DFT results

HSE06 ΔSCF predicts that an O atom (bonded to 1 Ga at 1.85 Å, 2 Zn at 1.91 to 2.08 Å and 1 In at 2.40 Å; 2.4 Å from the defect's centre; 3.5 Å into the amorphous InGaZn4O7 from the interface) at an O vacancy (charge +2; 2.7 Å into the amorphous InGaZn4O7 from the interface) in a stack of a-HfO2/a-InGaZn4O7 stack (remark: atoms' shifts narrowly missed their lab check; one small model of the interface; includes a wider rearrangement of the stack) has a core-level O 1s binding-energy shift (relative to the same atom without the defect) of 0.31 eV.
LAK ΔSCF on r²SCAN geometries predicts that an O atom (neighbours Ga at 1.94 Å (which has 4 O), Zn at 2.05 Å (4 O), In at 2.20 Å (6 O), In at 2.22 Å (5 O); 2.48 Å from the defect) at an O vacancy holding one H (charge -1; as H on metal; the missing O was bonded to 1 In and 2 Ga; nearest metals In at 1.8 Å, Ga at 1.8 Å, Ga at 2.4 Å, Zn at 2.8 Å and In at 2.9 Å) in amorphous In-Ga-Zn oxide (In:Ga:Zn = 2:3:1) (remark: not checked against measurements; a learned potential made the glass; metals trap two of the electrons, and in HSE06 such forms are almost never as stable as charge +1; without the cell's charged background, about 0.2 eV higher per unit of positive charge) has a core-level O 1s binding-energy shift (relative to its element's mean in the defect-free film) of -0.66 eV.
LAK ΔSCF on r²SCAN geometries gives an O atom (of a hydroxyl; neighbours Ga at 1.86 Å (which has 4 O), In at 2.11 Å (6 O); H at 1.001 Å; 1.0 Å from the defect) at interstitial H (charge -1; as a hydroxyl; nearest metals Ga at 2.2 Å, Ga at 2.3 Å, In at 2.7 Å, Ga at 3.3 Å and Ga at 3.6 Å) in a-In-Ga-O (cation ratio In:Ga = 1:5) (remark: a learned potential made the glass; the structure isn't a minimum in HSE06; it may ionize in a larger cell; metals trap two of the electrons, and in HSE06 such forms are almost never as stable as charge +1; without the cell's charged background, about 0.2 eV higher per unit of positive charge) a core-level O 1s binding-energy shift (relative to its element's mean in the defect-free film) of 0.49 eV.
r²SCAN ΔSCF on HSE06 geometries predicts that an O atom (bonded to 3 Hf at 2.05 to 2.08 Å; 1.4 Å from the defect's centre; 2.6 Å into the amorphous HfO2 from the SiO2/HfO2 interface nearest the channel's upper face) at an O vacancy (charge 0; 1.6 Å into the amorphous HfO2 from the SiO2/HfO2 interface nearest the channel's upper face) in a stack of (001) silicon with HfO2 over an interlayer of SiO2 (remark: atoms' shifts narrowly missed their lab check; one small model of the interface; atoms move off their sites; the defect has rebonded away from its first site; without the defect, a final state kept from drawing electrons into an empty level) has a core-level O 1s binding-energy shift (relative to the same atom without the defect) of 0.00 eV.
r²SCAN ΔSCF on HSE06 geometries predicts that an O atom (bonded to 3 Al at 1.77 to 1.94 Å; 2.4 Å from the defect's centre; 4.5 Å into the amorphous Al2O3 from the interface) at an O vacancy (charge +2; 3.3 Å into the amorphous Al2O3 from the interface) in a stack of a-Al2O3/a-In3GaZn2O8 stack (remark: atoms' shifts narrowly missed their lab check; one small model of the interface; includes a wider rearrangement of the stack) has a core-level O 1s binding-energy shift (relative to the same atom without the defect) of 1.19 eV.
HSE06 ΔSCF on r²SCAN geometries predicts that an O atom (neighbours In at 2.05 Å (which has 4 O), In at 2.28 Å (6 O), In at 2.29 Å (6 O), In at 2.56 Å (7 O); 3.61 Å from the defect) at an O vacancy holding two H (charge 0; as two H on metals; the missing O was bonded to 3 In and 1 Ga; nearest metals In at 1.9 Å, In at 2.1 Å, Ga at 2.4 Å, In at 2.5 Å and In at 3.9 Å) in a-In-Ga-O (cation ratio In:Ga = 1:1) (remark: not checked against measurements; a learned potential made the glass) has a core-level O 1s binding-energy shift (relative to its element's mean in the defect-free film) of -0.43 eV.
LAK ΔSCF on r²SCAN geometries gives an O atom (neighbours Ga at 1.85 Å (which has 4 O), Ga at 1.88 Å (4 O), Ga at 1.93 Å (4 O); 2.43 Å from the defect) at an O vacancy (charge +2; the missing O was bonded to 3 Ga; nearest metals Ga at 2.0 Å, Ga at 2.1 Å, Ga at 2.7 Å, Ga at 2.7 Å and Zn at 3.2 Å) in a-Ga-Zn-O (cation ratio Ga:Zn = 5:1) (remark: not checked against measurements; a learned potential made the glass; without the cell's charged background, about 0.2 eV higher per unit of positive charge) a core-level O 1s binding-energy shift (relative to its element's mean in the defect-free film) of 0.89 eV.
r²SCAN ΔSCF on r²SCAN+rVV10 geometries predicts that an O atom (in C3H7AlO; bonded to C and Al) of the adsorbed product of the step O-H* + O-AlMe(OiPr)* → (O)2Al(OiPr)* + CH4 (earlier: AlMe2(OiPr) monomer binds at O-H and loses Me as CH4) on hydroxylated hexagonal La2O3(0001) (10.0 OH/nm²) (coverage = 0.83/nm2) (remark: not checked against measurements; one of several forms of this termination; the surface is metastable, as it has a lower form; the product may have lower forms; a little less sure, as it converged slowly) has a core-level O 1s binding-energy shift (relative to O bonded to C and Al in gaseous AlMe2(OiPr)) of -1.81 eV and a final-state (screening) part of the O 1s shift (relative to O bonded to C and Al in gaseous AlMe2(OiPr)) of -0.92 eV.
r²SCAN ΔSCF predicts that an O atom (neighbours Ga at 1.88 Å (which has 5 O), Zn at 1.98 Å (4 O), In at 2.12 Å (6 O), Ga at 2.22 Å (5 O)) in amorphous In-Ga-Zn-O (In:Ga:Zn = 3:2:1) (melt-quench model no. 4, without defects) (remark: not checked against measurements; a learned potential made the glass) has a core-level O 1s binding-energy shift (relative to its element's mean in the defect-free film) of -0.02 eV.
HSE06 ΔSCF on r²SCAN+rVV10 geometries gives an O atom (in C3H9O3Ti; bonded to C and Ti; one of 2 alike) of the adsorbed product of the step O-H* + Ti(OMe)4 → O-Ti(OMe)3* + MeOH on (001)-oriented anatase TiO2 after surface hydroxylation (4.7 × 10¹⁴ terminal OH groups/cm²) (coverage = 0.78/nm2) (remark: not checked against measurements; the real surface's full reconstruction is left out; the product may have lower forms) a core-level O 1s binding-energy shift (relative to O bonded to C and Ti in gaseous Ti(OMe)4) of 0.14 eV.
PBEsol ΔSCF on HSE06 geometries predicts that an O atom (bonded to 2 Si at 1.61 to 1.63 Å with an angle of 137°; 4.7 Å from the defect's centre; 5.3 Å into the amorphous SiO2 from the interface at the C face (000-1) of 4H-SiC) at an O vacancy (charge 0; 2.5 Å into the amorphous SiO2 from the interface at the C face (000-1) of 4H-SiC) in a stack of SiO2 on the polar planes of SiC (4H polytype) (remark: atoms' shifts narrowly missed their lab check; one small model of the interface) has a core-level O 1s binding-energy shift (relative to the mean line inside the amorphous SiO2 without the defect) of -0.09 eV, an initial-state part of the O 1s shift (relative to the mean line inside the amorphous SiO2 without the defect) of -0.03 eV and a final-state (screening) part of the O 1s shift (relative to the mean line inside the amorphous SiO2 without the defect) of -0.06 eV.
PBEsol ΔSCF on HSE06 geometries gives an O atom (bonded to 1 Si at 1.62 Å and 2 Hf at 2.06 to 2.34 Å; 4.0 Å from the defect's centre; 0.9 Å into the amorphous HfO2 from the interface) at an O vacancy with added H (charge +1; 1.2 Å into the amorphous HfO2 from the interface) in a stack of a-HfO2/a-SiO2 stack (remark: atoms' shifts narrowly missed their lab check; one small model of the interface) a core-level O 1s binding-energy shift (relative to the mean line inside the amorphous HfO2 without the defect) of 1.15 eV, an initial-state part of the O 1s shift (relative to the mean line inside the amorphous HfO2 without the defect) of 0.57 eV and a final-state (screening) part of the O 1s shift (relative to the mean line inside the amorphous HfO2 without the defect) of 0.58 eV.
PBEsol ΔSCF on r²SCAN geometries predicts that an O atom (bonded to 1 Zr at 2.02 Å and 3 Ti at 2.09 to 2.11 Å; 3.0 Å from the defect's centre; 1.1 Å outside the electrode's outer plane that the polarization points towards) at interstitial N (1.4 Å outside the electrode's outer plane that the polarization points towards) in a stack of orthorhombic Hf0.5Zr0.5O2 between TiN(111) electrodes (remark: atoms' shifts narrowly missed their lab check; one small model of the interface; the stack's own moments are left out; the shift's zero is unsure by a few tenths of an eV) has a core-level O 1s binding-energy shift (relative to the mean line 3 to 5.5 Å from the metal in the orthorhombic Hf0.5Zr0.5O2 without the defect) of -0.35 eV, an initial-state part of the O 1s shift (relative to the mean line 3 to 5.5 Å from the metal in the orthorhombic Hf0.5Zr0.5O2 without the defect) of -0.02 eV and a final-state (screening) part of the O 1s shift (relative to the mean line 3 to 5.5 Å from the metal in the orthorhombic Hf0.5Zr0.5O2 without the defect) of -0.33 eV.
r²SCAN ΔSCF on r²SCAN+rVV10 geometries gives an O atom (bonded to 2 H, and to Hf of the surface; donating an H bond to F) of intact adsorbed H2O on amorphous HfO2 with 6.7 F per nm² (coverage 0.84 per nm²) (remark: not checked against measurements; one small patch, and a learned potential made the glass; the surface is metastable, as it has a lower form; a bond of the surface opens) a core-level O 1s binding-energy shift (relative to O bonded to 2 H in gaseous H2O) of 0.19 eV, an initial-state part of the O 1s shift (relative to O bonded to 2 H in gaseous H2O) of 2.14 eV and a final-state (screening) part of the O 1s shift (relative to O bonded to 2 H in gaseous H2O) of -1.95 eV.
PBEsol ΔSCF on HSE06 geometries gives an O atom (bonded to 1 Al at 1.96 Å and 2 Zr at 1.99 to 2.13 Å; 2.3 Å from the defect's centre; 0.9 Å into the amorphous ZrO2 from the interface) at an O vacancy (charge 0; 1.1 Å into the amorphous Al2O3 from the interface) in a stack of amorphous ZrO2 on amorphous Al2O3 (remark: atoms' shifts narrowly missed their lab check; one small model of the interface) a core-level O 1s binding-energy shift (relative to the mean line inside the amorphous ZrO2 without the defect) of -0.18 eV, an initial-state part of the O 1s shift (relative to the mean line inside the amorphous ZrO2 without the defect) of -0.29 eV and a final-state (screening) part of the O 1s shift (relative to the mean line inside the amorphous ZrO2 without the defect) of 0.11 eV.
PBEsol ΔSCF on r²SCAN+rVV10 geometries predicts that an O atom (bonded to As and 2 Ga of the surface) of reacted O3 (split into O2 (on As and Ga) and O (on As and Ga)) on bare (110) face of In0.5Ga0.5As (coverage = 0.69/nm2) (remark: not checked against measurements; the alloy is an ordered stand-in; other products may be lower) has a core-level O 1s binding-energy shift (relative to O bonded to O in gaseous O3) of -6.16 eV.